Crystal  Symmetry  Method  High-frequency dielectric constant  Lattice contribution to the permittivity ε_latt  Refractive index (RI)  Δn  Reflectivity below the band gap  Electronic polarizability [Å³ per formula unit]
RbMnBr3  P63cm  r2SCAN+U+rVV10 and HSE06  3.17  5.29  1.78  0.057  0.079  15.4